Computed values

Crystal & System & Functional & Remark & Quadrupole coupling C_Q of ⁶⁷Zn [MHz] \\
\hline
am-InGaZnO$_{4}$ & Zn atom (bonded to 3 O and 1 H; to 4 O without the defect; 1.65 Å from the defect) at an O vacancy holding one H (charge -1; as H on metal; the missing O was bonded to 3 In and 1 Zn; nearest metals Zn at 1.6 Å, In at 2.0 Å, In at 2.3 Å, In at 2.5 Å and Ga at 3.6 Å) & HSE06 on r2SCAN geometries & such values missed their lab check; a learned potential made the glass; metals trap two of the electrons, and in HSE06 such forms are almost never as stable as charge +1 & 11.5 \\